DFT results

Nb-Rh-Sn compound Nb6RhSn in Pm-3, No. 200 by GGA-PBE → net moment 0.00 μB per atom
MnCrO2(OH)2 in P1, No. 1 by r²SCAN+U → net moment 0.00 μB per atom
HfOF2 in Pca21, No. 29 by GGA-PBE → net moment 0.00 μB per atom
Sr2MnReO6 double perovskite by r²SCAN → net moment 0.37 μB per atom [experiment: saturation moment per atom = 0.28 μB (double perovskite, 4.2 K, at 5 T)]
sodium telluride NaTe in Pbam, No. 55 by r²SCAN+rVV10 → net moment 0.00 μB per atom
BaPt2Zn3 in P6/mmm by r²SCAN → net moment 0.00 μB per atom
manganese hydride MnH2 in Fm-3m, No. 225 by r²SCAN → net moment 1.00 μB per atom
cesium barium tantalum sulfide CsBaTa2S6 in C2, No. 5 by r²SCAN → net moment 0.00 μB per atom
Au2I5Br in P1 by r²SCAN+rVV10 → net moment 0.00 μB per atom
antiperovskite Mn4N in Pm-3m, No. 221 by r²SCAN → net moment 1.17 μB per atom [experiment: saturation moment per atom = 0.23 μB (ε, extrapolated to 0 K)]
thallium copper hafnium selenide TlCuHfSe3 in Cmcm, No. 63 by r²SCAN → net moment 0.00 μB per atom
Ta2NiB2H in P4/mbm, No. 127 by r²SCAN → net moment 0.00 μB per atom
barium manganese oxide BaMn3O4 in Fm-3m, No. 225 by r²SCAN → net moment 1.13 μB per atom
thorium osmium iridium silicide Th2Os3Ir3Si4 in P6/mmm, No. 191 by r²SCAN → net moment 0.00 μB per atom
Na2MnNiH6 in P4/mbm by r²SCAN → net moment 0.00 μB per atom
silver niobium selenide AgNbSe2 in P63/mmc, No. 194 by GGA-PBE → net moment 0.00 μB per atom
Ca3B2N4 in Immm, No. 71 by r²SCANh → net moment 0.00 μB per atom
TiVBr2Cl2 in P2/c by r²SCAN+U+rVV10 → net moment 0.00 μB per atom
KBiF6 in R-3 by PBE0 → net moment 0.00 μB per atom
magnesium titanium oxide MgTiO2 in P63/mmc, No. 194 by r²SCANh → net moment 0.00 μB per atom
In2S3 in R-3c by r²SCAN → net moment 0.00 μB per atom
potassium lutetium beryllium fluoride KLuBeF6 in P21/m, No. 11 by HSE → net moment 0.00 μB per atom
rubidium sodium zirconium fluoride Rb2NaZrF6 in I4/mmm, No. 139 by r²SCAN (remark: the magnetic order is undecided) → net moment 0.10 μB per atom
lithium tantalum sulfide Li3TaS4 in P-43m, No. 215 by HSE → net moment 0.00 μB per atom
aluminum hafnium tantalum oxide AlHfTaO6 in P42nm, No. 102 by GGA-PBE → net moment 0.00 μB per atom
Ni-Ga compound Ni7Ga8 in R3, No. 146 by GGA-PBE → net moment 0.00 μB per atom
Tc-Mn-Rh compound TcMnRh2 in Pmma, No. 51 by GGA-PBEsol → net moment 0.00 μB per atom
MoTcS2Br2 in Imm2 by r²SCAN → net moment 0.00 μB per atom
K-Pt-Bi compound K2PtBi2 in Cmcm, No. 63 by r²SCAN+rVV10 → net moment 0.00 μB per atom
ordered K0.2Na0.8F in I4/mmm, No. 139 by r²SCAN+U → net moment 0.00 μB per atom
YB6C2 in Cmmm by r²SCAN → net moment 0.00 μB per atom
barium silver phosphide BaAgP in P-6m2, No. 187 by r²SCAN → net moment 0.00 μB per atom